r2SCAN run on Sc2Co (I4/mcm) finished: calculated band gap = 0.00 eV
r2SCAN run on monoclinic GaAl4Sb5O20 (C2/m) finished: density-of-states mass of the electrons = 0.31 mₑ, electron mass in the lightest direction = 0.27 mₑ, electron mass in the heaviest direction = 0.39 mₑ, electrons' distance to the next band at their edge = 2.21 eV, density-of-states mass of the holes = 1.38 mₑ, hole mass in the lightest direction = 1.06 mₑ
rev-vdW-DF2 run on tetragonal CuAlGeS4 (I-4) finished: formation energy = -0.66 eV per atom
isotropic Eliashberg theory in PBEsol run on beta-WP2 finished: superconducting temperature by isotropic Eliashberg theory = 0.0 K